Computed values

Compound  Case  Method  Remark  Average initial-state O 1s core-level binding energy shift relative to the same atoms in the defect-free structure [eV]
low-density amorphous InGaZnO₄ (5.24 g/cm³)  8 O atoms (those within 4 Å of the defect) at an O vacancy (charge +2; the missing O was bonded to 2 Ga and 1 Zn; nearest metals Ga at 2.3 Å, Ga at 2.8 Å, Zn at 3.4 Å and In at 4.0 Å)  r2SCAN  not checked against measurements; a learned potential made the glass; without the cell's charged background, about 0.2 eV higher per unit of positive charge  0.40